Computed values

r2SCAN+rVV10 run on Bi7Sb5 [Cm] finished: DOS(EF) (with SOC) = 0.03 per eV per atom
r2SCAN run on TiPd2Pt [Amm2] finished: DOS(EF) (with SOC) = 0.27 per eV per atom
r2SCAN+rVV10 run on TaMo2Te4Se2 [R3m] finished: DOS(EF) (with SOC) = 0.25 per eV per atom
r2SCAN run on SrAl2Sn2 [I4/mmm] finished: DOS(EF) (with SOC) = 0.33 per eV per atom
r2SCAN run on BaHg6 [Pnma] finished: DOS(EF) (with SOC) = 0.48 per eV per atom
r2SCAN run on Pt2Cu3Zn4 [C2/m] finished: DOS(EF) (with SOC) = 0.25 per eV per atom, cohesive energy per atom with spin-orbit coupling (SOC) = 3.43 eV atom⁻¹
r2SCAN run on Sr2Pd5Cu2Sb [P4/mbm] finished: DOS(EF) (with SOC) = 0.19 per eV per atom
r2SCAN run on ordered Ta0.6Nb0.4 [I4/mmm] finished: DOS(EF) (with SOC) = 1.37 per eV per atom, cohesive energy per atom with spin-orbit coupling (SOC) = 7.05 eV atom⁻¹
r2SCAN+rVV10 run on 3R-tantalum carbosulfide [R-3m] finished: DOS(EF) (with SOC) = 0.28 per eV per atom, cohesive energy per atom with spin-orbit coupling (SOC) = 7.00 eV atom⁻¹
r2SCAN run on Zr3Ta4 [I4/mmm] finished: DOS(EF) (with SOC) = 1.12 per eV per atom, cohesive energy per atom with spin-orbit coupling (SOC) = 6.59 eV atom⁻¹
r2SCAN run on AgCrTeF2 [P4/mmm] finished: DOS(EF) (with SOC) = 0.16 per eV per atom
r2SCAN run on Pd5Ag2Au2 [P-1] finished: DOS(EF) (with SOC) = 0.70 per eV per atom